First-principles data

| Formula | Symmetry | Case | Theory | Remark | Result |
|---|---|---|---|---|---|
| Pd₄AuIn₃ | #123 | (201) slab | r2SCAN+rVV10 | - | surface energy 1.40 J/m² |
| Co₄Ni₇Cu | #164 | - | DFT-r2SCAN | the magnetic order is undecided | largest atomic moment 2.00 μB; magnetisation 1.13 T; size of the spin polarisation at Fermi level 70 %; lead of parallel spins over the best other order 1 meV per magnetic atom |
| Mg3ZnSe4 | P-43m | - | G0W0@r2SCAN, before the exciton | - | calculated band gap by G0W0, before the exciton 4.01 eV |
| Mg2ZnS3 | Cc | - | G0W0@r2SCAN | - | calculated excess of the least direct gap over the band gap by G0W0, before the exciton 0.00 eV |
| GdCuO2 | R-3m | - | DFT-r2SCAN | - | density 6.56 g/cm³; energy above competing phases 22 meV/atom; cohesive energy 5.90 eV/atom |
| Ti₃Mo₃B₄ | #38 | (010) slab | DFT-r2SCAN | - | work function 3.82 eV |
| YRh₂Si | #194 | - | DFT-r2SCAN | - | ratio of the second-greatest to the greatest of the three principal plasma energies 0.37; share of sunlight that a flat surface absorbs 38 %; transmittance of daylight through a film 200 nm thick 0.00 %; plasmonic quality −ε1/ε2 at 555 nm 0.16; reflectance at 555 nm 59 %; contrast of the reflectance between polarisations at 555 nm 11 points |
| Sc₃CoGa₅ | #38 | - | DFT-r2SCAN | - | formation energy -0.60 eV per atom |
| Mg₄TiN₄ | #63 | temperature: 900, carriers: holes, doping: 19 | r2SCAN's bands with HSE06's correction to the gap (with spin-orbit coupling) | - | calculated band gap with spin-orbit coupling 3.11 eV |
| Ti₂HgN | #194 | (0001) slab | DFT-r2SCAN | - | surface energy 1.82 J/m² |
| La(CN₂)F | #63 | - | optB86b-vdW | - | formation energy -1.83 eV per atom |
| Co₂O₃ | #60 | - | DFT-r2SCAN | - | electronic permittivity by r2SCAN 12.94 |